Calculated properties

NbBiScLiO6 [Pm, monoclinic]; DFT-PBEsol; calculated band gap: 2.86 eV
WTiGe [P-62m, hexagonal]; DFT (r2SCAN); lattice constant a: 7.028 Å; lattice constant c: 3.306 Å; density: 10.72 g/cm³; mean distance to the nearest neighbour: 2.592 Å; shortest distance from W to its first shell of neighbours: 2.495 Å; longest distance from W to its first shell of neighbours: 2.612 Å
NiCo2Fe3 [P4/mmm, tetragonal], (100)-plane biaxial strain: +1%, cell clamped out of plane; MACE-MPA-0 (machine-learned potential); energy relative to the unstrained cell: 2.915 meV/atom; mean in-plane stress, positive in tension: 3.926 GPa
Ti2WSe6 [C2/m, monoclinic]; r2SCAN+rVV10; density of states within about 0.2 eV of the Fermi level: 0.504 states/eV per atom
FeNiO2 [C2/m], +2% biaxial strain in the (100) plane; revPBE (remark: doubtful); density of states within about 0.4 eV of the Fermi level: 0.821 states/eV per atom
Ge3Si [C2/m, monoclinic], (100)-plane biaxial strain: +1.6%; DFT-PBEsol; volume: 22.7 Å³/atom
tin disulfide, 2D sheet; HSE06@PBE; ionization potential: 7.38 eV
PbSb2Te4, 2D sheet; DFT-PBEsol (remark: without LO-TO splitting); highest zone-center phonon: 168 cm-1
MgSnAl4O8 [C2/m]; DFT-PBEsol; formation energy: -2.51 eV/atom
NiCoRuSi6 [I4mm, tetragonal]; PET-OMat-S (machine-learned potential); lowest optical phonon at the zone centre (negative if imaginary): 117.2 cm⁻¹
Ni3HgC [Pm-3m]; PET-OMat-S (machine-learned potential); formation energy: 0.10 eV/atom
KYF4 [R-3m]; PET-MAD-S 1.6 (machine-learned potential); bulk modulus: 57 GPa